Calculated properties

Q: What does r2SCAN give for AlMgGd2CaSi3O11N [F222] (remark: the magnetic order is undecided)?
A: The magnetic moment is 0.0 μB/atom.

Task: estimate the r2SCAN result for cobalt gallium aluminum oxide (CoGaAl2O6) [Pc].
Answer: magnetic moment 0.0 μB/atom

Task: estimate the r2SCAN result for Ta5NbIr4Pt2Al4Sb2 [Amm2].
Answer: magnetic moment 0.0 μB/atom

Q: What does r2SCAN+U give for copper manganese vanadium oxide (CuMnVO4) [Cmcm]?
A: The magnetic moment is 0.0 μB/atom.

Q: What does r2SCAN give for PdRhBa2B2N2 [P-4m2]?
A: The magnetic moment is 0.0 μB/atom.

Task: estimate the HSE06+D3 result for bismuth tin sulfide (Bi2Sn2S5) [P-3m1].
Answer: magnetic moment 0.0 μB/atom

Q: What does r2SCAN+rVV10 give for RbK2NaMg6Sn2O12 [C2/m]?
A: The magnetic moment is 0.0 μB/atom.

Q: What does r2SCAN+rVV10 give for cesium copper magnesium telluride (CsCuMgTe2) [I-4m2]?
A: The magnetic moment is 0.0 μB/atom.

Task: estimate the r2SCAN+U result for cubic perovskite strontium manganese trioxide.
Answer: magnetic moment 0.0 μB/atom

Q: What does r2SCAN+rVV10 give for CsLaO2 [P63/mmc]?
A: The magnetic moment is 0.0 μB/atom.

Task: estimate the r2SCAN result for iridium palladium gold antimonide (IrPd8Au3Sb12) [P-31m].
Answer: magnetic moment 0.0 μB/atom

Task: estimate the r2SCAN+rVV10 result for In4ZnCd4Cu4Li2GeSe16 [Pmm2].
Answer: magnetic moment 0.0 μB/atom

Task: estimate the r2SCAN result for Sr2As7I [P213].
Answer: magnetic moment 0.0 μB/atom

Q: What does r2SCAN+rVV10 give for lanthanum indium selenide (LaInSe2) [R-3m]?
A: The magnetic moment is 0.0 μB/atom.

Task: estimate the r2SCAN result for Ir24Ge2O3 [P-1].
Answer: magnetic moment 0.0 μB/atom

Task: estimate the r2SCAN+rVV10 result for Mg4As2O [I4/mmm].
Answer: magnetic moment 0.0 μB/atom